Calculated properties

1. ordered W0.25Mo0.75S2 (Cm): r²SCAN+rVV10 hole mass (harmonic mean over directions) 0.698 m_e
2. In2SiGeO7 (Imma): r2SCAN meta-GGA hole mass (harmonic mean over directions) 4.376 m_e
3. CdCl2 (cadmium chloride) (R-3m), 2D form, 3 layers: DFT-LDA (remark: doubtful) hole mass (harmonic mean over directions) 1.041 m_e
4. Ge3Hf3N8 (C2): LAK hole mass (harmonic mean over directions) 1.018 m_e
5. InSbSeTe2 (R3m), sheet, 1 layer: PBE+D3(BJ) hole mass (harmonic mean over directions) 0.359 m_e
6. NaLiTaNbO6 (R3): DFT (PBE) hole mass (harmonic mean over directions) 2.977 m_e, energy of mixing from Li2TaNbO6 and Na2TaNbO6 in the R3 structure 16.59 meV/atom
7. Na2CuAgCo4O8 (P-1): r2SCAN meta-GGA (remark: doubtful) hole mass (harmonic mean over directions) 2.740 m_e
8. CsYHgS3 (Cmcm): DFT (PBEsol) hole mass (harmonic mean over directions) 0.608 m_e
9. α-PbO (P4/nmm), sheet, 3 layers: rev-vdW-DF2 (remark: doubtful) hole mass (harmonic mean over directions) 4.913 m_e
10. Mo2WO9 (P-3m1): r2SCAN meta-GGA (remark: doubtful) hole mass (harmonic mean over directions) 1.671 m_e
11. ScInAl2O6 (R3): DFT (PBE) hole mass (harmonic mean over directions) 2.027 m_e, shear modulus (Hill average) 95.48 GPa, Young's modulus (Hill average) 241.9 GPa, highest zone-centre vibration of the computed cell 666.3 cm⁻¹, energy of mixing from InAlO3 and ScAlO3 in the R3c structure 4.395 meV/atom, Poisson's ratio (Hill average) 0.267
12. ordered CuI0.25Cl0.75 (P-43m): GFN1-xTB (tight binding) hole mass (harmonic mean over directions) 1.949 m_e, shear modulus (Hill average) 14.11 GPa, Young's modulus (Hill average) 39.11 GPa, highest zone-centre vibration of the computed cell 237.8 cm⁻¹, energy of mixing from CuI and CuCl in the F-43m structure 10.08 meV/atom, Poisson's ratio (Hill average) 0.386